formula, symmetry, system, theory, relative weight of the Wigner coherence term in κ_lat at 300 K (BTE with an ML interatomic potential) [%], 4ph share of the total scattering rate of heat-carrying phonons at 300 K (phonon BTE with an ML potential) [%], thermal-conductivity-weighted median phonon mean free path at 300 K from the BTE with a machine-learning interatomic potential [nm], κph(300 K) along a from Boltzmann transport with a machine-learned force field [W/m-K], "κL along b at 300 K (BTE, MLIP) [W/m-K]", lattice thermal conductivity κL in the c direction at 300 K from the phonon BTE with a machine learning interatomic potential [W/m-K]
AlCu2BS4, "I-4, No. 82", temperature: 300, "Boltzmann equation in PET-MAD, on a structure that the potential relaxed and DFT didn't", 3.00, 14.0, 171.8, 5.78, 5.78, 6.62
SnZnLi2Se4, "I-4, No. 82", temperature: 300, "Boltzmann equation in PET-MAD, on a structure that the potential relaxed and DFT didn't", 0.96, 15.8, 107.7, 5.89, 5.89, 7.90